Computed values

formula & space group & case & theory & remark & result \\
\hline
dipolar dissociation (DD) channel e⁻ + AsHBr → Br⁻ + [AsH]⁺ + e⁻ (gas phase) & - & - & CCSD(T)//ωB97X-D3(BJ) & not checked against measurements & thermochemical threshold energy at 0 K 8.78 eV \\
the gas-phase ion-pair formation e⁻ + AlCl(NMe2)2 → Al(NMe2)2⁺ + Cl⁻ + e⁻ & - & - & PBE0-D3(BJ)//ωB97X-D3(BJ) & not checked against measurements & thermochemical threshold energy at 0 K 7.96 eV \\
F on O's site in amorphous In-Ga-Zn oxide (In:Ga:Zn = 2:1:1) & - & at an O site originally bonded to Ga at 1.87 Å, In at 2.05 Å, In at 2.14 Å, Fermi level at the conduction band minimum, against ½F2 and ½O2 & r²SCAN & a learned potential made the glass; not checked against measurements; one site in one model; includes a lasting rearrangement of the glass & formation energy (charge -1) 0.55 eV \\
α-quartz SiO$_{2}$ & - & point defect Cu$_\text{i}$, total spin moment of 1 μB in the +2 charge state and 0 μB in the +1 charge state, with a metastable structure in the +1 charge state & HISS & such values missed their lab check & vertical emission energy if radiative (electron capture at charge +2) 5.61 eV; vertical photoionization energy (electron release from charge +1) 8.32 eV; vertical emission energy if radiative (hole capture at charge +1) 0.65 eV; vertical photoionization energy (hole release from charge +2) 3.36 eV \\
rhombohedral La$_{2}$CCl & #166 & - & RPBE & - & lattice constant a (hexagonal axes) 3.900 Å; lattice constant c (hexagonal axes) 22.504 Å \\
an α-In2Se3-type monolayer of Ga2S3 in its polar form & - & the polar form is taken with its fourfold metal below and sixfold above, in an applied vertical field D/ε0, positive upward, atoms held fixed, steps are vacuum above minus below, without the applied field's own drop & GGA-PBEsol & not checked against measurements & electrostatic potential step at -2 V/nm -2973.1 mV; electrostatic potential step at -1 V/nm -2225.8 mV; electrostatic potential step at -0.4 V/nm -1777.3 mV; electrostatic potential step at 0 V/nm -1478.1 mV; electrostatic potential step at 0.4 V/nm -1178.9 mV; electrostatic potential step at 1 V/nm -730.0 mV \\
HfSiO4 & I41/amd & interstitial H, net spin 0 μB at charge +1 and 1 μB at charge 0 & DD-r²SCAN & one charge is never the lowest (negative U) & transition level above valence band (+1/0) 6.84 eV; transition level below conduction band (+1/0) 1.74 eV \\
HfO$_{2}$ in the tetragonal P42/nmc phase with 6.25% cerium substitution on the cation sublattice & - & coherent with the (111) plane of the polar phase at +1% biaxial strain, in its own most stable orientation, one SQS supercell (Hf$_{30}$Ce$_{2}$O$_{64}$) & HSE06 on r²SCAN+rVV10 geometries & not checked against measurements; the tetragonal cell is distorted, and is tetragonal only on average & highest filled level relative to the polar Pca21 film's (aligned at the anions) -0.05 eV; lowest empty level relative to the polar Pca21 film's (aligned at the anions) 0.02 eV \\
polar orthorhombic (Pca21) HfO2 with Dy on 12.5% of the cation sites and compensating vacancies on 3.12% of the O sites & - & stress-free, one quasi-random Hf28Dy4O62 cell, uniform polarization reversal with the polar and spacer layers swapping roles & r²SCAN+rVV10 & not checked against measurements & switching barrier 50.3 meV per formula unit; energy of the reversed state relative to the start, with the dopants left in place 42.3 meV per formula unit; spontaneous polarization (half the charge switched along c) 43.3 μC/cm² \\
a-InZnO (In:Zn = 1:1) & - & O atom (bonded to 3 In and 1 Zn; 2.93 Å from the defect) at an O vacancy holding one H (charge +1; as H on metal; the missing O was bonded to 2 In and 1 Zn; nearest metals In at 2.0 Å, Zn at 2.1 Å, In at 2.2 Å, In at 3.1 Å and Zn at 3.7 Å) & LAK on r²SCAN geometries & such values missed their lab check; a learned potential made the glass & quadrupole coupling C_Q of ¹⁷O 1.57 MHz \\
fully strained (unrelaxed in-plane) epitaxial Fe layer on Os(0001) & - & - & RPBE & the same calculation in r2SCAN+rVV10 missed its lab check on wetting & energy per atom to add monolayer 1 from the unstrained bulk metal (negative if it wets) 0.03 eV; energy per atom to add monolayer 2 from the unstrained bulk metal -0.01 eV; energy per atom to add monolayer 3 from the unstrained bulk metal 0.17 eV; change in surface energy from the first monolayer, against the bulk metal 0.07 J/m²; binding energy per atom of the first monolayer against free atoms (positive if bound) 4.24 eV; energy per atom to bury the first monolayer under the substrate's top layer 0.24 eV \\
elementary step TiF$_{4}$* + AlI$_{2}$* → AlFI$_{2}$* + TiF$_{3}$* on the Al-terminated (110) surface of γ-TiAl & - & - & harmonic transition-state theory on rev-vdW-DF2 & this method missed its lab check on barriers & log10 of the forward rate constant in s⁻¹ (200 °C, per site at unit coverages) 6.6; log10 of the forward rate constant in s⁻¹ (300 °C, per site at unit coverages) 7.8; log10 of the forward rate constant in s⁻¹ (400 °C, per site at unit coverages) 8.5; log10 of the backward rate constant in s⁻¹ (300 °C, per site at unit coverages) 12.1 \\